First-principles data

Calculations on hexagonal InGaO3 with HSE06 yield a net spin moment of 0.00 μ_B/atom. With PBE, we obtain for SrCu2 (P6/mmm, No. 191) a net spin moment of 0.00 μ_B/atom. With vdW-DF-cx, we obtain for PbMgGe2Cl14 (P-3, No. 147) a net spin moment of 0.00 μ_B/atom. With r²SCAN+rVV10, we obtain for Ba2CdCl2F4 (I4/mmm, No. 139) a net spin moment of 0.00 μ_B/atom. Calculations on Ca2RuPd (Fm-3m, No. 225) with r²SCAN+rVV10 (remark: the magnetic order is undecided) yield a net spin moment of 0.00 μ_B/atom. With r²SCAN+rVV10, we obtain for LaYTe3 (Pnma, No. 62) a net spin moment of 0.00 μ_B/atom. Calculations on PtPb4 (P4/nbm) with r2SCAN yield a net spin moment of 0.00 μ_B/atom. With r2SCAN, we obtain for Ag3Sb (Pmmn, No. 59) a net spin moment of 0.00 μ_B/atom. With r²SCAN+rVV10, we obtain for ordered CdBr1.5Cl0.5 (R-3m, No. 166) a net spin moment of 0.00 μ_B/atom. Calculations on TlBaOBr (P21/m, No. 11) with rev-vdW-DF2 yield a net spin moment of 0.00 μ_B/atom. Calculations on SnS (P213, No. 198) with r2SCAN yield a net spin moment of 0.00 μ_B/atom. With r2SCAN, we obtain for La2TeS2 (Pnma, No. 62) a net spin moment of 0.00 μ_B/atom. With r2SCAN, we obtain for Ta3Nb2As4 (Cm, No. 8) a net spin moment of 0.00 μ_B/atom. Calculations on Cu11Mg3Al19Te37 (P1, No. 1) with r2SCAN yield a net spin moment of 0.00 μ_B/atom. Calculations on Si3BC3P (P3m1) with r2SCAN yield a net spin moment of 0.00 μ_B/atom. With r2SCAN, we obtain for TiPt2H (I-4m2, No. 119) (remark: the magnetic order is undecided) a net spin moment of 0.17 μ_B/atom.